crystal & space group & case & theory & result \\
\hline
SZO & #221 & cell parameters taken from SrTiO$_3$ & PBE & lowest optical phonon frequency at Γ (imaginary shown as negative) -151.7 cm^-1; average electronic part of the relative permittivity 4.549; directionally averaged long-wavelength refractive index 2.133; birefringence Δn (n$_e$ − n$_o$) 0.000 \\
LiCu$_2$Zn & #123 & - & SevenNet-l3i5 (machine-learned potential) & lowest optical phonon frequency at Γ (imaginary shown as negative) 138.4 cm^-1 \\
matlockite-type bismuth oxide iodide & - & biaxially strained by +0.8% in the (001) plane & PBE+D3(BJ) & lowest optical phonon frequency at Γ (imaginary shown as negative) 47.44 cm^-1; average electronic part of the relative permittivity 8.015; directionally averaged long-wavelength refractive index 2.831 \\
MgI2 & R-3m & +1.5% biaxial strain in the (0001) plane & PBEsol+D3(BJ) & lowest optical phonon frequency at Γ (imaginary shown as negative) 70.55 cm^-1 \\
ZrMoS$_2$ & #25 & - & PBE & lowest optical phonon frequency at Γ (imaginary shown as negative) 119.3 cm^-1 \\
Co$_4$HfZrSi$_4$ & #65 & - & PET-OMat-S (machine-learned potential) & lowest optical phonon frequency at Γ (imaginary shown as negative) 98.27 cm^-1 \\
potassium tetrafluorochlorate & #140 & - & PBEsol & lowest optical phonon frequency at Γ (imaginary shown as negative) 60.29 cm^-1; average electronic part of the relative permittivity 2.290; directionally averaged long-wavelength refractive index 1.513; birefringence Δn (n$_e$ − n$_o$) 0.111 \\
α-cadmium sulphate & - & - & PET-OMAD-S (machine-learned potential) & lowest optical phonon frequency at Γ (imaginary shown as negative) 64.17 cm^-1 \\